Simulation summary

Mg2Ga2Al3 (C2/m), (100) surface, 14.2 Å film
functional: r2SCAN+D3(BJ)
DOS within ~0.2 eV of E_F: 0.337 states/eV per atom

Zn₃InFeO₆ (R3m, #160), neutral O-site vacancy (V_O) (site 4 of 6), 33-atom simulation cell
functional: DFT-PBEsol
remark: not the ground state
DOS within ~0.4 eV of E_F: 0.246 states/eV per atom
DOS spin polarization near E_F: -56.62 %
net spin magnetic moment per cell: 8.37 Bohr magnetons
highest spin magnetic moment among all atomic sites: 2.561 Bohr magnetons

La₃SnO₃ (C2/m, #12), Ga substituting for Sn (Ga_Sn), 1/4 substitution
functional: GAM
remark: doubtful: it includes the strain energy of another functional's geometry
substitution energy: 0.45 eV

Ba₂OsInO₆ (Fm3̄m, #225), Sr substituting for Ba (Sr_Ba), 1/8 substitution
functional: MACE-MPA-0 (machine-learned potential)
remark: not the ground state
substitution energy: 0.07 eV

SnGe₇ (R3, #146), neutral Ge-site vacancy (V_Ge) (site 3 of 3), supercell of 32 atoms, under germanium-rich conditions
functional: DFT (LDA)
remark: doubtful: it includes the strain energy of another functional's geometry
formation energy E_f: 0.85 eV

Mg₂Y₃Au₂AgIn (Amm2, #38), (110) face, 7.7 Å thick film
functional: optPBE-vdW
DOS within ~0.2 eV of E_F: 0.807 states/eV per atom

LaNiSb (P6₃/mmc, #194), (112̄0) face, 10.9 Å thick film
functional: MACE-MPA-0 (machine-learned potential)
surface energy γ: 1.03 J/m2

CaGa2As2O7 (R32), neutral O vacancy (2-fold site), 36-atom cell, from the pure elements
functional: r2SCAN+D4
formation energy E_f: 3.37 eV

HgZnSe2 (I-42d)
functional: Stillinger-Weber (force field)
mean atomic volume: 25.3 Å³/atom

Sb₂S₃ (P2₁/c, #14), two-dimensional crystal, 4-layer
functional: HISS
computed bandgap: 2.83 eV
experimental value: bulk Sb2S3 (antimonite, Pnma): band gap 1.7 eV

In6TeS2Se3 (Cm), sheet, 2 layers
functional: rVV10
remark: doubtful
electron affinity χ: 4.83 eV

Ti₂TaNb₈ (C2/m, #12)
functional: DFT-PBEsol
remark: without LO-TO splitting
highest-frequency Γ mode without LO–TO splitting: 213 1/cm

AgRh₃NiPt₄ (Fmm2, #42)
functional: r2SCAN+rVV10
DOS within ~0.4 eV of E_F: 1.087 states/eV per atom
DOS spin polarization near E_F: -30.13 %
highest spin magnetic moment among all atomic sites: 1.107 Bohr magnetons

Cs₄FeO₃ (P1̄, #2), neutral O self-interstitial (Oᵢ), 32-atom simulation cell
functional: DFT-PBEsol
net spin magnetic moment per cell: 16 Bohr magnetons
highest spin magnetic moment among all atomic sites: 3.490 Bohr magnetons

AuInSn (F4̄3m, #216), neutral He interstitial defect (Heᵢ), 24-atom simulation cell
functional: HISS
remark: doubtful
DOS within ~0.4 eV of E_F: 0.237 states/eV per atom

Ba₄AgGe (C2/c, #15), neutral Ge-on-Ag antisite (Ge_Ag), 24-atom simulation cell
functional: DFT-HSE06
remark: doubtful: the average over energy may be far from the value at the Fermi level itself, and can even change the other way
DOS within ~0.4 eV of E_F: 0.646 states/eV per atom

LaNiO₃ (R3̄c, #167), Te substituting for Ni (Te_Ni), x_Te = 25%
functional: DFT-PBEsol
remark: doubtful
DOS within ~0.4 eV of E_F: 0.189 states/eV per atom
DOS spin polarization near E_F: -31.77 %
net spin magnetic moment per cell: 2 Bohr magnetons
highest spin magnetic moment among all atomic sites: 1.314 Bohr magnetons

NbTe3, Ta substituting for Nb in a sheet, 1 in 8
functional: DFT-r2SCAN
vacuum work function: 4.94 eV

BaCaCdAs₂ (Cmc2₁, #36), (100) face, 8.8 Å thick film
functional: DFT-PBEsol
computed bandgap: 0.74 eV

Sr2MgPoO6 (C2/m), neutral Sr vacancy, 30-atom cell
functional: DFT-PBEsol
net spin magnetic moment per cell: 1.991 Bohr magnetons
highest spin magnetic moment among all atomic sites: 0.184 Bohr magnetons

NaBTiO₄ (I4̄, #82), Sr substituting for Na (Sr_Na), 1/5 substitution
functional: DFT-r2SCAN
net spin magnetic moment per cell: 1 Bohr magnetons
highest spin magnetic moment among all atomic sites: 0.708 Bohr magnetons

SnWO₅ (C2, #5), In substituting for Sn (In_Sn), 1/4 substitution
functional: GW (G0W0@r2SCAN)
computed largest energy gap near the Fermi level: 2.069 eV
computed energy gap between occupied and unoccupied states: 1.696 eV

SnGeTe₃ (P3̄1m, #162), two-dimensional crystal, 3-layer
functional: r2SCAN+rVV10
DOS within ~0.2 eV of E_F: 0.342 states/eV per atom

PtPd₂Ni₅Si₄ (Pm, #6), Ga substituting for Si (Ga_Si) (next to 5 Ni, 2 Pd and 2 Pt), 1/8 substitution
functional: DFT-r2SCAN
cell length a: 5.675 angstrom
unit-cell edge length b: 3.666 angstrom
lattice constant c: 7.085 angstrom
average nearest-neighbor distance at the 9-coordinate dopant site: 2.507 angstrom
change in average atomic volume: 0.223 %

MoVSe2Te2 (Pm), sheet, 2 layers
functional: rVV10
net spin moment: 0.13 Bohr magnetons per atom

CuSnBi (F4̄3m, #216), neutral Bi-on-Sn antisite (Bi_Sn), 24-atom simulation cell
functional: WC
computed energy gap between occupied and unoccupied states: 0.000 eV

Ga7AlSb8 (Cm), Cd substituting for Ga (site 5 of 7), 1 in 21
functional: PET-OMAD-S (machine-learned potential)
substitution energy: 0.62 eV

pyrite-type PdSe₂, Y substituting for Pd (Y_Pd), 1/8 substitution
functional: DFT-r2SCAN
substitution energy: -2.97 eV

HfMoAs (P6̄2m, #189)
functional: DFT-PBEsol
formation energy per atom: -0.73 eV per atom

Ta2MoZnGa (Pmc21)
functional: PET-OMAD-S (machine-learned potential)
arithmetic mean of the Voigt and Reuss shear moduli: 97.07 GPa
Young's modulus (Voigt–Reuss–Hill average): 250.3 GPa
highest zone-center phonon frequency of the computed cell: 319.0 1/cm
isotropic Poisson ratio (VRH): 0.289
longitudinal sound velocity v_l (polycrystalline): 5.077 km s⁻¹
polycrystalline shear wave velocity: 2.764 km s⁻¹

Ta₈Pt (I4/mmm, #139), (100) face, 9.6 Å thick film
functional: optB88-vdW
remark: doubtful: it includes the strain energy of another functional's geometry
surface energy γ: 3.30 J/m2

Sr₅Ge₃ (I4/mcm, #140), La substituting for Sr (La_Sr) (4-fold site), x_La = 10%
functional: optB86b-vdW
remark: doubtful: the average over energy may be far from the value at the Fermi level itself, and can even change the other way
DOS within ~0.4 eV of E_F: 0.417 states/eV per atom